DFT results

isolated slab with 3 metal-atom layers built from bulk P42/nmc Hf0.5Zr0.5O2 in the (101) orientation, indexed on a 3.6 × 3.6 × 5.2 Å cell, Hf and Zr in alternate planes, bare by one-shot HSE06 on r2SCAN+rVV10 orbitals and geometries (remark: not checked against measurements; it may have no barrier to the lower form; only metastable; the k-mesh can miss a band edge) → ionisation energy I measured to the upper of the slab's two vacuum levels 7.91 eV, ionisation energy on the lower-vacuum-level side 7.87 eV, EA (higher-vacuum-level surface) 2.25 eV, electron affinity (EA) on the lower-vacuum-level side 2.20 eV, theoretical energy band gap (counting any surface states) 5.66 eV
a free-standing (001) film of 6 cation layers cut from monoclinic (P21/c) ZrO2, 1×2 cell, bare by HSE06 on r2SCAN+rVV10 geometries (remark: this method missed its lab check; the k-mesh can miss a band edge) → IE from the bulk valence band edge (two-face mean) 8.65 eV